First-principles data

Formula; Space group; Functional; Formation energy [eV per atom]
Al1 Si5 Tc1 W2; I4mm; DFT (r2SCAN); -0.42
La1 N2 O1 Ta1; Cc; DFT (r2SCAN); -2.25